Simulation summary

## SrMg₂O₃ (Immm)
r2SCAN meta-GGA results
isochoric specific heat at 298 K: 0.635 J/(g K)

## AgMnPdO₄ (Imma)
r²SCAN+U results
isochoric specific heat at 298 K: 0.409 J/(g K)

## Ba₂Sr₂Y₂Cu₆O₁₃ (Fmm2)
r2SCAN meta-GGA results
isochoric specific heat at 298 K: 0.432 J/(g K)

## CaY₂Se₄ (Imma)
r²SCAN+rVV10 results
isochoric specific heat at 298 K: 0.313 J/(g K)

## cadmium metavanadate (CdV₂O₆) (C2/m)
r2SCAN meta-GGA results
isochoric specific heat at 298 K: 0.531 J/(g K)

## La2Ti2O7 (P21)
r2SCAN meta-GGA results
isochoric specific heat at 298 K: 0.442 J/(g K)

## rocksalt nickel oxide
r²SCAN+U results
isochoric specific heat at 298 K: 0.538 J/(g K)

## K₂Mn₃Cl₈ (C2/m)
r²SCAN+U+rVV10 results
isochoric specific heat at 298 K: 0.585 J/(g K)